Compound; Space group; System; Theory; Remark; Result
Nb2FeB2; P4/mbm; neutral missing niobium atom, supercell size: 30 atoms, reference: pure elements; HSE06; doubtful: it includes the strain energy of another functional's geometry; formation enthalpy 5.46 eV
fluorite-type CoSi2; Fm-3m; Mg substituting for Si, 1 in 16; BEEF-vdW; -; DOS within ~0.4 eV of E_F 0.449 states/eV per atom